Task: estimate the HSE06 result for Hg$_{5}$S$_{2}$Se$_{2}$Te(100) (I$\bar{4}$m2) (6.5 Å thick layer).
Answer: calculated band gap 1.3 eV

Task: estimate the BEEF-vdW result for the (110) surface of Si4C (I41/amd) (9.9 Å film).
Answer: calculated band gap 0.0 eV
When Si0.8C0.2 (alloy, amorphous) is measured, the band gap is 2.0 eV (film, plasma-deposited from SiH4 and C2H4).